First-principles data

gaseous La(SH)3, name: tris(sulfanyl)lanthanum by PBE0-D3(BJ)//ωB97X-D3(BJ) (remark: not checked against measurements) => vertical ionization energy 8.93 eV, IE_ad 8.21 eV, VEA 1.12 eV, adiabatic EA 1.29 eV, anion VDE 1.64 eV
gaseous Zn(SMe), name: (methanethiolato)zinc by PBE0-D3(BJ)//ωB97X-D3(BJ) (remark: not checked against measurements) => vertical ionization energy 7.85 eV, IE_ad 7.79 eV, VEA 1.36 eV, adiabatic EA 1.58 eV, anion VDE 1.82 eV
gaseous SF5Br, name: bromopentafluorosulfur by ωB97M-V//ωB97X-D3(BJ) (remark: not checked against measurements) => vertical ionization energy 11.59 eV, VEA 1.28 eV, adiabatic EA 2.95 eV, anion VDE 4.40 eV
gaseous Nb(NH2)4, name: tetraamidoniobium by PBE0-D3(BJ)//ωB97X-D3(BJ) (remark: not checked against measurements) => vertical ionization energy 6.30 eV, IE_ad 5.61 eV